Calculated properties

Ta$_{2}$Co$_{2}$GaSb [I$\bar{4}$2d]
functional: r2SCAN
field gradient Vzz (Ta): 4.37 ×10²¹ V/m²
field gradient's asymmetry (Ta): 0.76
quadrupole coupling size (Ta): 335 MHz
highest NQR line (Ta): 67.4 MHz
field gradient Vzz (Co): 2.49 ×10²¹ V/m²
field gradient's asymmetry (Co): 0.94

C4H14F5N2Sc [Ibam]
functional: r²SCAN+rVV10
mean Bader basin volume (N): 12.2 Å³
mean Bader basin volume (H): 4.7 Å³
mean Bader basin volume (Sc): 8.1 Å³
mean Bader basin volume (C): 8.2 Å³
mean Bader basin volume (F): 16.1 Å³

GdAl$_{22}$O$_{34}$ [P$\bar{1}$]
functional: r2SCAN
elastic constant (C44): 50.7 GPa
elastic constant (C55): 36.6 GPa
elastic constant (C66): 112 GPa
elastic constant (C14): -18.0 GPa
elastic constant (C15): 5.4 GPa
elastic constant (C16): -8.1 GPa

Cs$_{3}$PaPu$_{2}$Te$_{6}$ [C2/m]
functional: r²SCAN+rVV10
states at the Fermi level per eV per atom of its element (Pa 6d): 0.059
states at the Fermi level per eV per atom of its element (Pa 5f): 0.31
states at the Fermi level per eV per atom of its element (Pu 6d): 0.068
states at the Fermi level per eV per atom of its element (Pu 5f): 4.97
states at the Fermi level per eV per atom of its element (Te 5s): 0.001
states at the Fermi level per eV per atom of its element (Te 5p): 0.021

Cu$_{2}$GeO$_{3}$ [Cc]
functional: r2SCAN
elastic constant (C44): 32.3 GPa
elastic constant (C55): 32.9 GPa
elastic constant (C66): 29.5 GPa
elastic constant (C15): 7.1 GPa
elastic constant (C25): -2.8 GPa
elastic constant (C35): -3.3 GPa

Mo3N2 [R-3c]
functional: r2SCAN
mean Bader basin volume (Mo): 13.2 Å³
mean Bader basin volume (N): 8.6 Å³

MgTiPd6 [P4/mmm]
functional: r2SCAN
interband ε2 (0.5 eV): 30
interband ε2 (0.75 eV): 21
interband ε2 (1 eV): 19
interband ε2 (1.25 eV): 27
interband ε2 (1.5 eV): 40
interband ε2 (2 eV): 41

Pd$_{6}$Ag$_{2}$Sn [C2/m]
functional: r2SCAN
nearest neighbours (Pd–Sn): 2.70 Å
nearest neighbours (Pd–Pd): 2.72 Å
nearest neighbours (Pd–Ag): 2.74 Å